Formula; Case; Theory; Result
Sc-substituted Pbca Hf₀.₅Zr₀.₅O₂ (antipolar orthorhombic), Sc/(all cations) = 12.5%, compensating O vacancy site fraction = 3.12%; in-plane lattice fixed to the polar phase's (001) plane at -2% biaxial strain, most stable orientation of this phase, one Hf₁₄Zr₁₄Sc₄O₆₂ special quasirandom structure; r²SCAN+rVV10; "effective CN of Sc 6.4; average first-shell bond length of Sc 2.134 angstrom; effective CN of Hf 6.7; average first-shell bond length of Hf 2.122 angstrom; effective CN of Zr 6.5; average first-shell bond length of Zr 2.135 angstrom"
Sc-doped polar orthorhombic Hf₀.₂₅Zr₀.₇₅O₂ (Pca2₁) with Sc on 12.5% of cation sites and charge-compensating vacancies on 3.12% of O sites; stress-free, Zr₂₁Hf₇Sc₄O₆₂ SQS supercell, one configuration; r²SCAN+rVV10; "effective CN of Sc 6.2; average first-shell bond length of Sc 2.136 angstrom; effective CN of Zr 6.6; average first-shell bond length of Zr 2.139 angstrom; effective CN of Hf 6.5; average first-shell bond length of Hf 2.124 angstrom"
polar orthorhombic (Pca21) ZrO2 with Sc on 12.5% of the cation sites and Mo on 6.25% of the cation sites; stress-free, one quasi-random Zr26Sc4Mo2O64 cell; r²SCAN+rVV10; "effective CN of Sc 6.4; average first-shell bond length of Sc 2.150 angstrom; effective CN of Zr 6.6; average first-shell bond length of Zr 2.139 angstrom; effective CN of Mo 5.2; average first-shell bond length of Mo 1.905 angstrom"
Sc,P co-doped antipolar orthorhombic Pbca HfO₂ with 6.25% Sc and 6.25% P on the cation sites; stress-free, Hf₂₈Sc₂P₂O₆₄ SQS supercell, one configuration; r²SCAN+rVV10; "effective CN of Sc 5.9; average first-shell bond length of Sc 2.128 angstrom; effective CN of Hf 6.5; average first-shell bond length of Hf 2.123 angstrom; effective CN of P 4.0; average first-shell bond length of P 1.565 angstrom"